{"formula": "Rb2CuAuC4", "sg": "Pmmm", "case": "external pressure of 1.5 GPa", "xc": "DFT-PBEsol", "volume [Å³ per atom]": 23.1}
{"formula": "BaCdCuAs2", "sg": "I-4m2", "xc": "DFT-PBEsol", "volume [Å³ per atom]": 22.4}
{"formula": "RbCdIrBr4Cl2", "sg": "C2", "case": "(100) plane strained biaxially by +3.6%", "xc": "ωB97X", "calculated band gap [eV]": 8.31}
{"formula": "KAuS2", "sg": "Pmmm", "xc": "hybrid DFT (HSE06)", "calculated smallest direct gap [eV]": 1.907}
{"formula": "MgPb4SeTe4", "sg": "Imm2", "case": "lattice parameters set to MgHg4SeTe4 values", "xc": "DFT (r2SCAN)", "remark": "without LO-TO splitting", "highest zone-center phonon frequency [cm⁻¹]": 442}
{"formula": "ordered CdSe0.5Te0.5", "sg": "P3m1", "xc": "DFT-PBEsol", "lowest optical phonon at the zone centre (negative if imaginary) [cm⁻¹]": 19.01, "mean lattice thermal conductivity at 300 K [W/(m K)]": 3.350, "lattice thermal conductivity across the c axis at 300 K [W/(m K)]": 3.527, "mean lattice thermal conductivity at 300 K with a single isotope of each element [W/(m K)]": 3.391}
{"formula": "ordered Ga0.6In0.4Bi", "sg": "I-4m2", "case": "(100) biaxial strain, ε∥ = +2.4%, ε⊥ = 0", "xc": "PET-OMat-S (machine-learned potential)", "remark": "without LO-TO splitting", "highest zone-center phonon frequency [cm⁻¹]": 161}
{"formula": "LaYGaAl", "sg": "F-43m", "xc": "OFR2", "density of states within about 0.2 eV of the Fermi level [states/eV per atom]": 0.404, "mean Fermi velocity [10⁵ m/s]": 5.005}
{"formula": "spinel CdAl2O4", "sg": "Fd-3m", "xc": "DFT (r2SCAN)", "static dielectric constant": 9.2}
{"formula": "hexagonal ZnSe", "case": "uniaxial [1-100] strain of +2%", "xc": "HSEsol", "calculated smallest direct gap [eV]": 2.235, "measured": "unstrained ZnSe (wurtzite, P63mc): band gap 2.83 eV (300 K, direct)"}
{"formula": "NbMoCu6", "sg": "P4/mmm", "case": "on the lattice of NbMoAl6", "xc": "DFT (r2SCAN)", "density of states within about 0.2 eV of the Fermi level [states/eV per atom]": 0.729, "spin polarisation near the Fermi level [%]": -4.48, "largest spin moment on one atom [μB]": 2.071}
{"formula": "LaPdIn2Si", "sg": "Imm2", "xc": "HISS", "volume [Å³ per atom]": 21.9}
{"formula": "YInN2", "sg": "I-42d", "case": "on the lattice of YGaN2", "xc": "DFT (r2SCAN)", "mean distance to the nearest neighbour [Å]": 2.100, "mean distance from the In site to its 4 nearest neighbours [Å]": 2.074}
{"formula": "sodalite-type Ca4Al6O13", "xc": "DFT-PBEsol", "calculated smallest direct gap [eV]": 3.994}
{"formula": "NbMoCo2", "sg": "Cmmm", "xc": "DFT (r2SCAN)", "volume [Å³ per atom]": 13.2}
{"formula": "BaZnCd3", "sg": "I4mm", "xc": "PET-OMat-S (machine-learned potential)", "bulk modulus [GPa]": 33}
{"formula": "NaAuO2", "sg": "C2/m", "xc": "B1WC", "calculated smallest direct gap [eV]": 3.161}
{"formula": "Pb7ZnTe8", "sg": "Pmmm", "xc": "DFT (r2SCAN)", "formation energy [eV per atom]": -0.45}
{"formula": "Ag2CuIn", "sg": "I4/mmm", "xc": "DFT-PBEsol", "formation energy [eV per atom]": 0.01}
{"formula": "ordered In0.2Ga0.8P", "sg": "I-4m2", "xc": "DFT (r2SCAN)", "mean electron effective mass [electron masses]": 0.27}
{"formula": "Ag2FeSiS4", "sg": "Fmm2", "xc": "DFT-PBEsol", "volume [Å³ per atom]": 19.7}
{"formula": "Mg4GeSe5", "sg": "I4/m", "case": "(001) plane strained biaxially by +0.5%", "xc": "DFT-PBEsol", "static dielectric constant": 52.0}
{"formula": "KRbNaBiF6", "sg": "F-43m", "xc": "PBEsol+D3(BJ)-ATM", "remark": "without LO-TO splitting", "highest zone-center phonon frequency [cm⁻¹]": 491}
{"formula": "LiCd2GaTe4", "sg": "I-42m", "case": "external pressure of 3 GPa", "xc": "DFT-PBEsol", "calculated smallest direct gap [eV]": 1.492}